{"compound": "(101)-oriented α-cristobalite SiO2 with a single-silanol surface concentration of 4.9 × 10¹⁴ cm⁻²", "system": "C atom (bonded to H, 2 C and La; one of 15 alike) of intact adsorbed LaCp3, coverage = 0.61/nm2", "method": "r²SCAN+rVV10", "d(C–H) [Å]": 1.08, "d_C-C [Å]": 1.41, "d(C–La) [Å]": 2.87, "height z (z = 0 at the top heavy atom of the adsorbate-free surface) [Å]": 3.5}
{"compound": "clean Ru(0001) surface", "system": "C atom (in C4H12N2Ti; bonded to 3 H and N; one of 4 alike) of the adsorbed product of the step Ti(NMe2)3* → Ti(NMe2)2* + NMe2* (earlier: Ti(NMe2)4 dissociates at its bond to NMe2), coverage = 0.99/nm2", "method": "r²SCAN+rVV10", "remark": "the product may have lower forms", "d(C–H) [Å]": 1.10, "d(C–N) [Å]": 1.46, "height z (z = 0 at the top heavy atom of the adsorbate-free surface) [Å]": 2.9}
{"compound": "α-Al2O3 (0001) (hydroxylated, bridging OH: 15.3 nm⁻²)", "system": "C atom (in C4H10Al; bonded to 3 H and C; one of 2 alike) of the adsorbed product of the step O-H* + AlEt3 → O-AlEt2* + C2H6, coverage = 0.73/nm2", "method": "r²SCAN+rVV10", "remark": "the product may have lower forms", "d(C–H) [Å]": 1.09, "d_C-C [Å]": 1.54, "height z (z = 0 at the top heavy atom of the adsorbate-free surface) [Å]": 3.2}
{"compound": "a-HfO2 with OH coverage of 6.7 nm⁻²", "system": "C atom (bonded to 3 H and In; one of 3 alike) of intact adsorbed InMe3, coverage = 0.84/nm2", "method": "r²SCAN+rVV10", "remark": "one small patch, and a learned potential made the glass", "d(C–H) [Å]": 1.09, "d(C–In) [Å]": 2.19, "height z (z = 0 at the top heavy atom of the adsorbate-free surface) [Å]": -0.3}
{"compound": "Mo(110)-(2×1) with 0.5 ML of O in threefold hollow sites", "system": "C atom (bonded to 2 H, C and S) of intact adsorbed BuSH, coverage = 0.89/nm2", "method": "r²SCAN+rVV10", "remark": "at best metastable, as a reacted form is lower", "d(C–H) [Å]": 1.09, "d_C-C [Å]": 1.51, "d(C–S) [Å]": 1.83, "height z (z = 0 at the top heavy atom of the adsorbate-free surface) [Å]": 2.4}
{"compound": "Si(100)-(2×1), with one OH and one H on each dimer, and every OH on the same side of the row", "system": "C atom (in a molecule with no bond to the surface; bonded to 3 H and C; one of 2 alike) of intact adsorbed iPrOH, coverage 0.85 per nm²", "method": "r²SCAN+rVV10", "d(C–H) [Å]": 1.09, "d_C-C [Å]": 1.51, "height z (z = 0 at the top heavy atom of the adsorbate-free surface) [Å]": 2.3}
{"compound": "clean Ir(111) surface", "system": "C atom (bonded to H, 2 C and Co; one of 5 alike) of intact adsorbed CoCp(CO)2, coverage = 0.98/nm2", "method": "r²SCAN+rVV10", "remark": "partly dissociated, with a bond stretched by over 18%; at best metastable, as a reacted form is lower", "d(C–H) [Å]": 1.08, "d_C-C [Å]": 1.42, "d(C–Co) [Å]": 2.05, "height z (z = 0 at the top heavy atom of the adsorbate-free surface) [Å]": 3.9}